Calculated properties

- third intermediate along the aqueous HF₂⁻ etching pathway of Sc₂O₃, modeled as Sc-O bond cleavage in the ScCl₂(H₂O)-OSc(OH)₂(H₂O) cluster, 3 further explicit waters, etchant at 1 mol/L, a path on which the metal first binds the new group; at this point: with the bond whole and a new group other than water on the metal: ωB97M-V/SMD//B3LYP-D4 Wiberg bond index of the Sc–O bond to the leaving group 0.21, charge of the central Sc in Knizia's intrinsic atomic orbital scheme 1.20 e, leaving-oxygen IAO charge -0.70 e
- aqueous conversion of [Zr(P2O7)(H2O)6] (square antiprismatic, singlet, ligand bound by 2 phosphoryl O) to [Zr(HP2O7)(OH)(H2O)4] (pentagonal bipyramidal, singlet, ligand bound by 2 phosphoryl O, protonated at phosphoryl O), balanced by liquid water; ligand, in any protonation state: pyrophosphate: ωB97M-V/SMD//B3LYP-D4 with 12 explicit outer waters and a learned potential's vibrations (remark: not checked against measurements; unsure by about 10 kJ/mol) ΔG° at 25 °C 34.0 kJ mol⁻¹